aqueous conversion of [Cu(C2H3O2)(H2O)] (linear, singlet, ligand bound by 1 carboxyl O) to [Cu(C2H3O2)(H2O)2] (trigonal planar, singlet, ligand bound by 1 carboxyl O), balanced by liquid water; ligand, in any protonation state: acetate; ωB97M-V/SMD//B3LYP-D4 with 12 explicit outer waters and a learned potential's vibrations (remark: not checked against measurements; unsure by about 10 kJ/mol); Gibbs energy change under standard-state conditions at 25 °C 11.0 kJ mol⁻¹
OH-terminated amorphous SiO2 (4.1 OH nm⁻²), C atom (in C4H10AlO; bonded to 3 H and Al) of reacted AlMe2(OiPr) (split into C4H10AlO (on O) and CH3 (on Si)), coverage = 0.69/nm2; PBEsol ΔSCF on r²SCAN+rVV10 geometries (remark: its lab check passed, but had no case like this; one small patch, and a learned potential made the glass; the surface is metastable, as it has a lower form; other products may be lower); EB(C 1s) (adsorbate-free surface E_vac = 0, calibrated to one experimental line) 289.69 eV
noncentrosymmetric orthorhombic Pca2₁ polymorph of Hf0.5Zr0.5O2, in-plane lattice fixed to the polar phase's (001) plane at -3% biaxial strain, most stable orientation of this phase, one Hf16Zr16O64 special quasirandom structure; r²SCAN+rVV10 (remark: not checked against measurements); calculated band gap Eg 4.52 eV
atomic I adsorbed on Ir(111); detailed balance with unit sticking on RPBE//rev-vdW-DF2 (remark: the same calculation in rev-vdW-DF2 missed its lab check on binding energies); log10(kd/s⁻¹) for desorption at 200 °C -10.6; log10(kd/s⁻¹) for desorption at 300 °C -6.3; log10(kd/s⁻¹) for desorption at 400 °C -3.2
single Ta atom adsorbed on clean TiN(111) with Ti as the outermost layer; transition-state theory on rev-vdW-DF2 (remark: the same calculation in r2SCAN+rVV10 missed its lab check on barriers); adatom hop rate per path along the easy diffusion direction at 25 °C 3.7e+08 s⁻¹; adatom hop rate per path along the easy diffusion direction at 100 °C 2e+09 s⁻¹; adatom hop rate per path along the easy diffusion direction at 250 °C 1.4e+10 s⁻¹; adatom hop rate per path along the easy diffusion direction at 400 °C 4e+10 s⁻¹
4H-SiC (P63mc) doped with boron to 3.0×10²¹ cm⁻³ (6.25% of the silicon sites), ordered neutral h-site dopants, 4 C neighbors, undoped-host lattice (r2SCAN), site sym. 3m, w/o SOC; LAK on r²SCAN geometries (remark: the same calculation in HSE06 missed its lab check; another form is close in energy, and other methods may prefer it); hole Drude effective mass 1.15 mₑ; bare plasma frequency ωp 1.90 eV
SiHF2(ads) → SiHF(ads) + F(ads) on Si-terminated NiSi2(111); harmonic transition-state theory on optB88-vdW//rev-vdW-DF2 (remark: the same calculation in rev-vdW-DF2 missed its lab check on barriers); log10 of the forward rate constant in s⁻¹ at 200 °C 1.9; log10 of the forward rate constant in s⁻¹ at 300 °C 3.6; log10 of the forward rate constant in s⁻¹ at 400 °C 4.9; 300 °C reverse rate constant per site at unit coverages, log10(k/s⁻¹) 4.9
IGZO (InGaZnO4) (P2/m), Zn_Ga defect, Ga and Zn ordered in rows, charge +1, spin 1, about Cs symmetry, nucleus: Ga with 5 O at 1.85 to 2.15 Å, 1.93 Å from the atom with the most spin, mean of 2 alike; r²SCAN on HSE06 geometries (remark: a mean over unlike nuclei or directions; the isotropic part lacks core polarization; in a test radical the isotropic part was over 25% off the all-electron value); Fermi contact term for ⁶⁹Ga -16.8 MHz; ⁶⁹Ga anisotropic hyperfine parameter b (A∥ = a + 2b) -0.29 MHz